Compound & Space group & Case & Functional & Minimum Cu–O interatomic distance in charge state +1 [Å] & Magnitude of the Cu displacement from its lattice site for defect charge +1 [Å] & Minimum Cu–O interatomic distance in charge state -1 [Å] & Magnitude of the Cu displacement from its lattice site for defect charge -1 [Å] & Minimum Cu–O interatomic distance in charge state -2 [Å] & Magnitude of the Cu displacement from its lattice site for defect charge -2 [Å] \\
\hline
ZrSiO4 & I41/amd & Cu on Zr's site & HSE & 1.91 & 0.46 & 1.98 & 0.42 & 2.07 & 0.12 \\